DFT results

With HSE06, we obtain for the (010) surface of Rb3LuF6 (C2/m) (9.9 Å film) a CBM depth below vacuum of 1.66 eV. Calculations on the (11-20) facet of CaRbCO3F (P-6m2) (slab thickness = 7.7 Å) with r²SCAN+D3(BJ)-ATM yield a CBM depth below vacuum of 1.28 eV. Calculations on a (100) surface slab of BiCdBaF (~9 Å thick, indexed on the ordered crystal's axes, outermost Bi replaced by Sb) with HSE06 yield a CBM depth below vacuum of 2.04 eV. With TM, we obtain for a sheet of Hf2SnS6 (P-31m) (3 layers) a CBM depth below vacuum of 5.71 eV. With r2SCAN, we obtain for the (110) facet of Cs3BAs2 (C2/c) (slab thickness = 13.5 Å) a CBM depth below vacuum of 0.94 eV. Calculations on a 2D sheet of CdV2Br6 with PBEsol yield a CBM depth below vacuum of 3.57 eV. Calculations on the (100) facet of KHBr2 (I4/mcm) (slab thickness = 3.6 Å) with HISS+SOC yield a CBM depth below vacuum of 1.68 eV. Calculations on the (001) facet of RuMgO4 (P2/c) (slab thickness = 12.6 Å) with HSE06 (remark: doubtful) yield a CBM depth below vacuum of 6.15 eV. Calculations on the (110) facet of SnGe2Se2Te (Cmc21) (slab thickness = 11.4 Å) with HSE06 yield a CBM depth below vacuum of 3.47 eV. With HISS, we obtain for the (100) facet of NaCsTe (P4/nmm) (slab thickness = 10.5 Å) a CBM depth below vacuum of 1.48 eV. With HSEsol, we obtain for the (100) facet of Ac2SrS2H4 (I4/mmm) (slab thickness = 6.2 Å) a CBM depth below vacuum of 2.64 eV. Calculations on a 2D sheet of Mn2MgCl6 (C2/m) (1-layer slab) with HISS (remark: not the ground state) yield a CBM depth below vacuum of 2.69 eV.